First-principles data

Compound	Symmetry	Case	Method	Shortest distance between the two Mg atoms [Å]
Bi2Ag5MgSe8	P1	close pair	DFT-r2SCAN	4.330
MgIn8Se7	Cm	close pair	r²SCAN+rVV10	4.593